DFT results

- Cu (Fm-3m, #225), Mo_Cu–S_Cu defect pair, 108-site supercell: RPBE on rescaled r2SCAN geometries (remark: not checked against measurements; the interaction reaches far, so further shells and periodic images may matter; only an order of magnitude, with no vibrational entropy) log₁₀ K_pair at 100 °C (dilute-limit equilibrium ratio of pair concentration to the product of isolated-solute concentrations, all per host atom) 5.6, log₁₀ K_pair at 400 °C (dilute-limit equilibrium ratio of pair concentration to the product of isolated-solute concentrations, all per host atom) 3.6